Formula, Space group, Theory, Result
K2VO6P, P2_1/c, DFT-r2SCAN, B/G ratio 1.84; longitudinal sound velocity 3.93 km s⁻¹; vt 2.21 km s⁻¹; mean sound speed 2.46 km s⁻¹; Debye temperature θD 289 K; lower limit of lattice thermal conductivity 0.73 W m⁻¹ K⁻¹
BeRb2Cs2As2, R-3m, r²SCAN+rVV10, E_form -0.55 eV/atom
CoNiCl4, P2/m, r²SCAN+U+rVV10 shifted to the HSE06 gap, refractive index extrapolated to infinite wavelength 1.90; electronic dielectric constant 3.61; n at 589 nm 1.94; long-wavelength birefringence 0.068; refractive-index anisotropy at 589 nm 0.076; Abbe coefficient 32
Al6PtPd5, Immm, DFT-r2SCAN, E_form -0.92 eV/atom
La3TiSe6, Cmc21, DFT-HSE06, max. abs. magnetic moment per Ti atom (within atomic spheres) 0.81 μB
BaBe(AsO4)F, Cc, DFT-r2SCAN, ΔE(VB1–VB2) 0.02 eV
Sr2Ag5In4, Fmmm, DFT-r2SCAN, mean atomic volume 25.0 Å3/atom
ScAuSb2, Cm, DFT-r2SCAN, bare plasma frequency ωpl 5.55 eV; rms band velocity at the Fermi level 8.91 ×10⁵ m/s; λ × ρ0 14.8 ×10⁻¹⁶ Ω m²; plasma frequency along the direction where it is lowest 5.04 eV; largest principal plasma frequency 5.89 eV; product of resistivity and electron mean free path along the most favourable axis 12.9 ×10⁻¹⁶ Ω m²
CoGe2, Cmce, DFT-r2SCAN, zz component of the Co electric-field-gradient tensor in its principal axis system -0.68 ×10²¹ V/m²; asymmetry parameter η of the Co EFG tensor 0.22; Co quadrupolar coupling constant CQ (absolute value) 6.94 MHz; highest nuclear quadrupole resonance frequency of cobalt 1.48 MHz
RhHgAgF6, P-31c, DFT-HSE06, calculated E_gap 2.54 eV
Al3AuTi2, R-3m, DFT-r2SCAN, μ0M 0.19 T; electron spin polarisation at εF -40 %
SrIrO3, R-3c, DFT-r2SCAN, magnetic moment 0.20 Bohr magnetons per atom